formula	case	functional	remark	result
amorphous InGaZnO4	O atom (neighbours Ga at 1.97 Å (which has 5 O), In at 2.07 Å (5 O), In at 2.08 Å (5 O)), defect-free, quenched sample 2, 1 eV broadening, energy scale calibrated to ZnO's measured peak	r2SCAN with half a core hole	such values missed their lab check; a learned potential made the glass	rising-edge energy at 0.25 Mb in the O K-edge absorption spectrum 531.20 eV; center of mass of the O K-edge XAS spectrum between 528 and 548 eV 538.76 eV; O K-edge NEXAFS peak position (1st of 5) 533.2 eV; E_peak (O K-edge XAS, 2nd of 5 peaks) 534.5 eV; oxygen K-edge NEXAFS peak position (3rd peak out of 5) 535.7 eV; energy position of peak 4 of 5 in the O K-edge X-ray absorption near-edge structure 541.0 eV
sinoite (Si2N2O)	silicon–oxygen divacancy, charge -1, spin 1/2, about C1 symmetry, nucleus: N with 2 Si at 1.63 Å, 3.05 Å from the atom with the most spin	HSE	the sign means little, as η is near 1	¹⁴N nuclear quadrupole coupling constant 0.89 MHz; asymmetry parameter η 0.93
wurtzite ZnO	complex of a zinc vacancy and a magnesium substitutional on zinc, charge 0, spin 1, about C1 symmetry, nucleus: Zn with 4 O at 1.94 to 2.00 Å, 3.97 Å from the atom with the most spin	HSE	the isotropic part lacks core polarization	⁶⁷Zn A-tensor principal value closest to zero -8.69 MHz; principal component of A(⁶⁷Zn) with the second-largest absolute value -9.14 MHz; ⁶⁷Zn principal hyperfine coupling constant (largest in magnitude) -11.8 MHz
clean Cu(111) surface	reaction [C2H3O2]* + HfCp(NMe2)3 → NMe2* + [C2H3O2]Hf(C5H5)(NMe2)2* (HfCp(NMe2)3 = (cyclopentadienyl)tris(dimethylamido)hafnium) at a full inhibitor layer of acetic acid (bound by AcOH → C2H3O2* + ½ H2; 6.7 per nm²), less one molecule per cell,, 1.48 nm² periodic slab, gas held at 10 Pa	transition-state theory on rev-vdW-DF2//r2SCAN+rVV10	not checked against measurements; an unconfirmed saddle; other bonds change too; the product can fall back, so it assumes a further step that takes 1 s; with estimated vibrations	log₁₀ of the net reaction rate per surface site (s⁻¹) at 150 °C, side reactions ignored -17.6; log₁₀ of the net reaction rate per surface site (s⁻¹) at 250 °C, side reactions ignored -14.8; log₁₀ of the net reaction rate per surface site (s⁻¹) at 350 °C, side reactions ignored -14.0